| compound | space group | case | functional | result |
|---|---|---|---|---|
| Mo8W | I4/mmm | - | SCAN | calculated energy gap 0.00 eV |
| ZnNi5Fe2 | I4/mmm | - | MACE-MPA-0 (machine-learned potential) | ΔH_f -0.10 eV per atom |
| HfTi2Pt4Sb4 | Aem2 | - | r²SCAN | ΔH_f -0.92 eV per atom |
| RbLiAuBr4 | Pmmm | - | r²SCAN | calculated density 4.555 g/cm^3; ⟨d_NN⟩ 2.783 angstrom; unit-cell edge length a 3.962 angstrom; unit-cell parameter b 7.203 angstrom; c-axis lattice parameter 7.779 angstrom; average distance from the Li site to its 8 nearest neighbors 3.136 angstrom |
| PbMg2Cl6 | P-31m | - | r²SCAN | Hill shear modulus 16.17 GPa; E_VRH 42.63 GPa; C11 67.09 GPa; C12 31.97 GPa; C13 28.59 GPa |
| SnAg2MgTe3Se | Amm2 | Cm order with 42% unlike pairs | GGA-PBEsol | energy relative to the Cm ordering with 50% unlike pairs 6.371 meV per atom |
| VNbTi2O8 | P2/m | - | AM05 | magnetic moment per atom 0.16 μB/atom |
| Al3B4N4P3 | R3m | - | r2SCAN+rVV10 | mean atomic volume 10.8 Å³/atom |
| CdPb3SeTe3 | Cm | +3% biaxial strain in the (001) plane, other dimensions held | r²SCAN | average in-plane stress (σ_xx + σ_yy)/2 (tensile > 0) 2.793 GPa |
| cyclodecasulfur (S) | C2/c | - | PBEsol+D3 | harmonic mean of the directional hole effective masses 1.952 m_e |
| AgTiHf | I4mm | - | r²SCAN | frequency of the lowest Γ-point optical mode (negative values denote imaginary frequencies) 109.4 1/cm |
| TaSn2Sc3Ca3O14 | P321 | at 3 GPa | HSE06 | calculated energy gap 4.76 eV |